Computed values

Calculations on Li6Mg2SnS6 (R-3) with r²SCAN yield an atomic volume of 17.3 Å³ per atom.
With r²SCAN, we obtain for MnAlSi (P4/nmm) (temperature: 300, grain: 20) a r2SCAN BTE lattice thermal conductivity along c at 300 K of 27.24 W/m·K.
Calculations on SnO (Pmn21) with HSE06, on the structure from r2SCAN+rVV10, of the electrons alone, at long wavelengths yield an optical birefringence from the HSE06 hybrid functional of 0.355 and a HSE06 refractive index of 2.474. In the lab, SnO (P4/nmm) shows a refractive index of 2.78 (at 589 nm).
Calculations on LaSnS (P4/nmm) with r2SCAN+rVV10, from the optical spectrum yield a plasma frequency ωp of the free electrons of 5.11 eV.
Calculations on Ba4SrGe2N6 (Cc) with r²SCAN yield a total magnetic moment per atom of 0.00 μB per atom.
With Boltzmann equation in PET-MAD, on a structure that the potential relaxed and DFT didn't, we obtain for CdPo (F-43m) (temperature: 300) a relative weight of the Wigner coherence term in κ_lat at 300 K (BTE with an ML interatomic potential) of 1.46 %, a MLIP-BTE ratio of four-phonon to total scattering for heat-conducting modes at T = 300 K of 46.8 %, a phonon mean free path at 50% cumulative lattice thermal conductivity at 300 K (BTE, machine-learning potential) of 268.5 nm, a MLIP lattice thermal conductivity in the a direction at 300 K from the phonon BTE of 5.79 W/m·K, a lattice thermal conductivity along the b axis at 300 K from the Boltzmann transport equation with a machine-learning potential of 5.79 W/m·K and a c-axis lattice thermal conductivity at 300 K from the Boltzmann transport equation with a machine-learned potential of 5.79 W/m·K.
Calculations on Hg3V2O6 (C2/m) with HSE06 with spin-orbit coupling where it matters, at 300 K yield a hole density-of-states effective mass (HSE06) of 1.81 mₑ.
With r2SCAN+rVV10, we obtain for Pt8Te (I4/mmm) an atomic volume of 15.8 Å³ per atom.
With r2SCAN+U, we obtain for NbV3O4(PO4)4 (Pm) a total magnetic moment per atom of 0.00 μB per atom.
Calculations on Mn3FeGe4 (R3) with r²SCAN yield a ΔEf of -0.02 eV atom⁻¹.
Calculations on Sr3Ga2P4 (C2/c) with HSE06 yield a HSE06 lattice thermal conductivity in the a direction at 300 K from the phonon BTE of 2.26 W/m·K, a lattice thermal conductivity along the b axis at 300 K from the Boltzmann transport equation with HSE06 of 2.31 W/m·K, a phonon thermal conductivity along c at 300 K from Boltzmann transport calculations with the HSE06 hybrid functional of 2.08 W/m·K, a κ-weighted median phonon MFP (HSE06, BTE, 300 K) of 46.5 nm, an isotopically pure mean κL at 300 K (HSE06, BTE) of 2.22 W/m·K and a 4ph share of the total scattering rate of heat-carrying phonons at 300 K (HSE06 phonon BTE) of 8.8 %.
With r2SCAN+U, we obtain for LiNbO3-type ZnTiO3 an incompressibility of 198 GPa.